r²SCAN run on near-interface O vacancy in HfO2/GaN(0001), 2.5 Å into the amorphous HfO2 from interface 1, the Ga face, (0001), of GaN against HfO2, total charge +1, reaction: H in the O vacancy → the vacancy + H on a nearby anion (remark: one path at one site in one model; the end is hardly a minimum; only H's modes are counted; not checked against measurements) finished: zero-point correction to the forward barrier (with hydrogen) = -0.086 eV, zero-point correction to the forward barrier (with deuterium) = -0.060 eV, zero-point correction to the reverse barrier (with hydrogen) = -0.120 eV, zero-point correction to the reverse barrier (with deuterium) = -0.085 eV, zero-point correction to the reaction energy (with hydrogen) = 0.035 eV, zero-point correction to the reaction energy (with deuterium) = 0.025 eV
rev-vdW-DF2 run on (101) surface of α-cristobalite SiO2 with 4.9 Q³ silanols/nm², band of the torsion of SH bonded to Mo (mixed with the Mo-S stretch of SH bonded to Mo; one mode per cell) at the reacting site after the step O-MoOCl3* + H2S → O-MoOCl2(SH)* + HCl (earlier: MoOCl4 binds at O-H and loses Cl as HCl), 1.6 nm² cell (remark: such values missed their lab check in r2SCAN+rVV10; the product may have lower forms; less sure, as it couples to atoms that were held) finished: harmonic wavenumber = 409 cm-1
RPBE//r2SCAN+rVV10 run on otherwise clean InAs(110), reaction H2(g) + Cl* → H* + HCl(g) (exchange with a surface group; the molecule's H atom bonds to the surface group's Cl atom, and the rest of the molecule stays on the surface) at a surface In atom, a neighbouring As bears H, 1.57 nm² cell (remark: not checked against measurements; a lower path may exist) finished: activation barrier (from the adsorbed state) = 1.70 eV, transition-state energy (relative to the separated reactants) = 1.73 eV, reverse barrier (from the adsorbed products) = 0.74 eV
RPBE on r2SCAN geometries run on Nb (niobium metal) [No. 229], substitutional antimony atom (SbNb) (remark: not checked against measurements) finished: solution energy (against bulk Sb) = -0.84 eV
r2SCAN+rVV10 run on bare Ru(0001), band of the Si-H stretch of SiH bonded to three Ru (one mode per cell) at the reacting site after the step SiH3(NiPr2) → SiH3* + NiPr2*, 1.0 nm² cell (remark: such values missed their lab check in r2SCAN+rVV10; the product may have lower forms) finished: harmonic wavenumber = 2178 cm-1, anharmonic wavenumber (Morse estimate) = 2096 cm-1, harmonic wavenumber with D in place of H = 1568 cm-1
optB88-vdW//rev-vdW-DF2 run on Si3H8* dissociation to SiH3SiH2SiH2* and H* on the Co/Si-terminated CoSi(100) surface at a preadsorbed PF3 coverage of 4.3 nm⁻², 1.17 nm² cell (remark: not checked against measurements; an adsorbed state may be short-lived) finished: reaction energy (each species adsorbed separately) = -0.02 eV
r2SCAN on HSE06 geometries run on sapphire (aluminum oxide), carbon–yttrium complex (CO–YAl), charge 0, spin 1, about C1 symmetry, nucleus: O with 4 Al at 1.85 to 1.99 Å, 2.63 Å from the atom with the most spin (remark: in a test radical the isotropic part was over 25% off the all-electron value) finished: isotropic ¹⁷O hyperfine coupling a = -12.1 MHz, axial ¹⁷O hyperfine coupling b (A∥ = a + 2b) = -4.53 MHz
RPBE on r2SCAN geometries run on Al3Ru2 [No. 139], substitutional lithium impurity at the ruthenium site (LiRu) (remark: not checked against measurements) finished: solution energy (against bulk Li and bulk Ru) = 1.41 eV
r2SCAN+rVV10 run on vitreous La2Si2O7, reaction Si-O + H2S → Si-SH + H-O of one molecule with one Si-O bond, at one 1.66 Å bond picked as typical, with the attacked Si bonded to 4 O, and the leaving O to 2 Si at an angle of 118° to the bond (remark: a learned potential made the glass) finished: calculated gap of the cell at Γ (before the molecule comes) = 4.90 eV, calculated gap of the cell at Γ (with the molecule beside it, before it reacts) = 4.77 eV, calculated gap of the cell at Γ (in the product) = 4.71 eV
r²SCAN run on 4H-silicon carbide, chlorine–fluorine complex (Cl_C–F_i), on the quasi-cubic site of C, net spin 0 μB at charge +2 and 1 μB at charge +1 (remark: such energies were too low in their lab check) finished: vertical emission energy if radiative (electron capture at charge +2) = 0.47 eV, vertical photoionization energy (electron release from charge +1) = 1.45 eV, vertical emission energy if radiative (hole capture at charge +1) = 1.16 eV, vertical photoionization energy (hole release from charge +2) = 2.14 eV
r2SCAN+rVV10 run on TiN(111) terminated by a full monolayer of NH on the next-layer N sites, band of the antisymmetric Mo-O stretch of O bonded to Mo (one mode per cell) at the reacting site after the step N-H* + MoO2Cl2 → N-MoO2Cl* + HCl, 0.9 nm² cell (remark: an idealized termination; the product may have lower forms) finished: mean length of the stretching bonds = 1.712 Å, Cartesian force constant between the bond's two atoms (along the bond) = 43.5 eV/Å²
r2SCAN ΔSCF on r2SCAN+rVV10 geometries run on half-monolayer (2×1) phase of O in triply coordinated sites on W(110), Cl atom (in Cl3Ti; bonded to Ti, and to 2 W of the surface) of the adsorbed product of the step TiCl4 → TiCl3* + Cl*, coverage 0.88 per nm² (remark: not checked against measurements; the product may have lower forms) finished: core-level Cl 2p3/2 binding-energy shift (relative to Cl bonded to Ti in gaseous TiCl4, after adding the adsorbate-free surface's work function) = -2.09 eV, initial-state part of the Cl 2p3/2 shift (relative to Cl bonded to Ti in gaseous TiCl4, after adding the adsorbate-free surface's work function) = 0.44 eV, final-state (screening) part of the Cl 2p3/2 shift (relative to Cl bonded to Ti in gaseous TiCl4, after adding the adsorbate-free surface's work function) = -2.53 eV
ωB97M-V//r2SCAN+rVV10 run on LaCl3(10-10) surface, reaction La(SMe2)* + 3 Cl* → La vacancy + LaCl3(SMe2)(g) at a top La atom (originally bonded to 8 Cl), 1.96 nm² cell (remark: not checked against measurements) finished: desorption energy of the etch product = 5.40 eV
LAK on r2SCAN geometries run on amorphous In-Zn mixed oxide with a molar In-to-Zn ratio of 2:1, O atom (bonded to 2 In and 2 Zn; 3.56 Å from the defect) at interstitial H (charge -1; as H on metal; nearest metals In at 1.8 Å, In at 2.1 Å, In at 2.4 Å, Zn at 3.0 Å and Zn at 3.1 Å) (remark: such values missed their lab check; a learned potential made the glass; usually not the lowest form at this charge) finished: quadrupole coupling C_Q of ¹⁷O = -2.22 MHz
rev-vdW-DF2 run on otherwise H-covered Si(110), band of the antisymmetric deformation of GeH3 bonded to Si (mixed with the antisymmetric deformation of GeH3 bonded to Ge; 2 modes per cell) at the reacting site after the step Ge2H6(g) → GeH3* + GeH3* (at two bonded surface atoms (bare Si and bare Ge)), 1.3 nm² cell (remark: not checked against measurements; the product may have lower forms) finished: infrared intensity (per cell, field normal to the surface) = 2.7 km/mol
LAK on r2SCAN geometries run on amorphous In-Ga mixed oxide with a molar In-to-Ga ratio of 1:5, O atom (bonded to 1 In and 2 Ga; 3.62 Å from the defect) at interstitial H (charge -1; as H on metal; nearest metals In at 1.8 Å, In at 2.0 Å, Ga at 2.8 Å, Ga at 2.8 Å and In at 3.2 Å) (remark: such values missed their lab check; a learned potential made the glass; usually not the lowest form at this charge; includes a lasting rearrangement of the glass) finished: quadrupole coupling C_Q of ¹⁷O = 4.90 MHz
r²SCAN run on ZnTe (F-43m) with Na on 6.25% of the Zn sites (1.1×10²¹ cm⁻³), periodic array of neutral dopants, at the undoped r2SCAN+rVV10 lattice (remark: not checked against measurements) finished: mean linear lattice strain if the cell were freed = 0.544 %, linear lattice strain per dopant density = 4.90 Å³, calculated change in the band gap from the dopants' lattice strain alone = -0.084 eV
TASK on r2SCAN geometries run on ZnTe (F-43m) with Cu replacing 3.12% of the Zn atoms (5.6×10²⁰ cm⁻³), periodic array of neutral dopants, at the undoped r2SCAN+rVV10 lattice, no spin-orbit coupling (remark: not checked against measurements) finished: spectral weight kept by the unfolded band (at the Fermi surface) = 71 %, share of the band on Cu (at the Fermi surface) = 19 %, share of the band on the replaced atom before doping (at the Fermi surface) = 0.5 %
r²SCAN run on amorphous In-Ga oxide (In:Ga = 1:2), Ga atom (bonded to 5 O; 3.65 Å from the defect) at an O vacancy (charge +2; the missing O was bonded to 2 Ga; nearest metals Ga at 1.9 Å, Ga at 2.7 Å, Ga at 2.8 Å, In at 2.8 Å and Ga at 3.1 Å) (remark: such values missed their lab check; a learned potential made the glass) finished: quadrupole coupling C_Q of ⁷¹Ga = 20.7 MHz, field-gradient asymmetry η = 0.49
ωB97M-V//ωB97X-D3(BJ) run on gas-phase SnCl2···SiH2Cl2 adduct formed prior to ligand exchange to SnHCl and SiHCl3, singlet (remark: not checked against measurements) finished: enthalpy at 298 K relative to the separated reactants = -28.4 kJ/mol
r2SCAN+rVV10 run on Ni(111) (one adatom), reaction Ni(CO)3* → Ni(CO)3(g) at the added Ni atom (originally bonded to 3 Ni), 1.30 nm² cell (remark: not checked against measurements; a ligand lies nearer to the terrace than to the adatom; a state may be metastable) finished: desorption energy of the etch product = 3.23 eV
HSE run on MgZnSe2 [P-4m2], Ag on Zn's site, an ordered alloy, with the pure elements as reservoirs (remark: not checked against measurements) finished: formation energy with Fermi level in mid gap = 1.82 eV, most stable charge with Fermi level in mid gap = -1 e, formation energy with Fermi level at valence band top (charge 0) = 2.58 eV, formation energy with Fermi level at valence band top (charge -1) = 3.29 eV
r2SCAN+rVV10 run on amorphous La2Hf2O7, reaction Hf-O + H2O → Hf-OH + H-O of one molecule with one Hf-O bond, at one 2.03 Å bond picked for a low transition state, with the attacked Hf bonded to 6 O, and the leaving O to 1 Hf and 3 La at angles of 87°, 95° and 96° to the bond, before the molecule comes (remark: a learned potential made the glass) finished: Bader charge of the attacked Hf = 2.57 e, Bader charge of the leaving O = -1.36 e
PBEsol on HSE06 geometries run on wurtzite AlN [P63mc], Pt on Al's site, charge +2, spin 1/2, about Cs symmetry, nucleus: Al with 4 N at 1.86 to 1.95 Å, 3.23 Å from the atom with the most spin, mean of 2 alike (remark: the isotropic part lacks core polarization) finished: isotropic ²⁷Al hyperfine coupling a = 16.9 MHz, axial ²⁷Al hyperfine coupling b (A∥ = a + 2b) = 1.84 MHz
rev-vdW-DF2//r2SCAN+rVV10 run on (001) surface of monoclinic HfO2, hydroxylated with 7.6 bridging OH per nm², reaction O-H* + (O)2Zr(C5H5)(NMe2)* → (O)3Zr(C5H5)* + HNMe2 (later ligand exchange; following O-H* + ZrCp(NMe2)3 → O-Zr(C5H5)(NMe2)2* + HNMe2 and then O-H* + O-Zr(C5H5)(NMe2)2* → (O)2Zr(C5H5)(NMe2)* + HNMe2; the grafted Zr is bonded to three O of the surface), 1.06 nm² cell (remark: r2SCAN+rVV10 missed its lab check on barriers; a higher saddle may lie on the way; the path ends above the lowest product, and the step's own rise may be far lower) finished: overall barrier (largest rise from any state to a later one, desorption included) = 1.66 eV
r²SCAN run on amorphous Ga-Zn mixed oxide with a molar Ga-to-Zn ratio of 2:1, O atom (bonded to 1 Ga and 2 Zn; 3.78 Å from the defect) at interstitial H (charge +1; as a hydroxyl; nearest metals Zn at 2.4 Å, Ga at 2.5 Å, Ga at 2.8 Å, Ga at 2.8 Å and Ga at 2.9 Å) (remark: such values missed their lab check; a learned potential made the glass; includes a lasting rearrangement of the glass; the sign means little, as η is near 1) finished: quadrupole coupling C_Q of ¹⁷O = 3.87 MHz, field-gradient asymmetry η = 0.92
r2SCAN+rVV10//rev-vdW-DF2 run on reaction Ni(cyclo[CCHCHCHCH])(NO)* → Ni(NO)* + cyclo[CCHCHCHCH]* on Ni/Si-terminated NiSi(010) (axes b < a < c) (remark: the same calculation in rev-vdW-DF2 missed its lab check; an adsorbate's ring lies on the surface, and has nearly left its metal) finished: activation barrier from the adsorbed reactant = 0.08 eV
GGA-PBEsol run on Cl substituting for Sc at the coincidence interface of Al3Sc(111) with N-terminated wurtzite AlN(000-1), one solute atom per 1.16 nm², matched at 4:13 surface cells, rotated by 13.9°, AlN strained by 3.2% and 3.2% (remark: the same calculation in r2SCAN missed its lab check; an idealized interface, with no sites tried inside the AlN; a lower, rearranged form isn't counted; the conductor would break within itself first; the fracture surfaces are metastable; includes a transfer of charge that parted faces wouldn't have) finished: Rice-Wang change in the work of separation per solute atom (negative if embrittling) (solute on the AlN fracture surface) = -0.03 eV
r2SCAN on HSE06 geometries run on zinc blende SiGe, substitutional palladium impurity at the silicon site (PdSi), an ordered alloy, charge +1, spin 1/2, about C3v symmetry, nucleus: Ge with 3 Si at 2.39 Å and 1 Pd at 2.43 Å, with the most spin (remark: sensitive to the k-mesh) finished: net spin on the atom (in its Voronoi cell) = 0.240 electrons
GGA-PBEsol run on antipolar orthorhombic (Pbca) ZrO2 with Lu on 6.25% of the cation sites and compensating vacancies on 1.56% of the O sites, clamped to the polar phase's (111) plane at +2% biaxial strain, in its own lowest orientation, one quasi-random Zr30Lu2O63 cell (remark: not checked against measurements) finished: energy relative to the polar Pca21 film = -1.9 meV per formula unit
PBEsol on r2SCAN geometries run on added Zn atom in a-Ga2O3, charge +2, Fermi level at mid-gap, mean over cells' lowest sites (remark: not checked against measurements; a learned potential made the glass) finished: solution energy (against bulk Zn) = -2.24 eV, solution energy (against a free Zn atom) = -3.82 eV
r2SCAN + a Boltzmann size-effect model run on CoYSi2 [No. 63], (110) top surface, current in that plane and perpendicular to [001], single crystal with fully diffuse surfaces (remark: not checked against measurements; its bulk resistivity comes from a calculation that missed its lab check) finished: thin-film resistivity at 295 K (5 nm thick) = 109 μΩ cm, thin-film resistivity at 295 K (10 nm thick) = 89.7 μΩ cm, thin-film resistivity at 295 K (20 nm thick) = 79.9 μΩ cm